DFT results

## KBiCrO3 (No. 44)
r2SCAN results
magnetization M: 0.57 μB/atom

## CrNbO4 (No. 65)
LDA results
magnetization M: 0.49 μB/atom

## CsMnI3 (No. 194), shear strain of +2.4% between the [1-100] and [0001] directions
LDA results
magnetization M: 0.00 μB/atom

## CoNiCuAl (No. 119)
PW91 results
magnetization M: 0.23 μB/atom